Calculated properties

crystal & symmetry & case & theory & electron band mass [m₀] \\
\hline
GeSi2N4 & Pm, monoclinic & -3% biaxial strain in the (100) plane & r2SCAN & 0.42 \\